First-principles data

At the HSE06 hybrid DFT level, a defect pair of an interstitial oxygen atom and phosphorus at the carbon position in 4H-silicon carbide (4H polytype, charge 0, spin 1/2, on the quasi-cubic site of C, about C1 symmetry, nucleus: Si with 4 C at 1.88 to 1.90 Å, 2.69 Å from the atom with the most spin) (remark: this charge is never the stable one; probably depends on the cell's size; sensitive to the k-mesh) shows a net spin on the atom (in its Voronoi cell) of 0.048 electrons, a net s spin on the atom (in its PAW sphere) of 0.003 electrons, a net p spin on the atom (in its PAW sphere) of 0.004 electrons and a net d spin on the atom (in its PAW sphere) of 0.011 electrons.
According to PBEsol on HSE06 geometries, a defect pair of lanthanum at the hafnium position and fluorine at the oxygen position in monoclinic hafnia [P21/c] (charge +1, spin 1/2, on the O site with 3 Hf at a mean 2.08 Å, about C1 symmetry, nucleus: Hf with 7 O at 2.01 to 2.32 Å, 2.11 Å from the atom with the most spin) has a net spin on the atom (in its Voronoi cell) of -0.009 electrons.
According to r2SCAN on HSE06 geometries, a defect pair of an interstitial chlorine atom and substitutional selenium in silicon (charge 0, spin 1/2, about Cs symmetry, nucleus: Si with 1 Cl at 2.06 Å and 3 Si at 2.32 to 2.33 Å, 4.76 Å from the atom with the most spin) (remark: probably depends on the cell's size; sensitive to the k-mesh) has a net spin on the atom (in its Voronoi cell) of 0.015 electrons.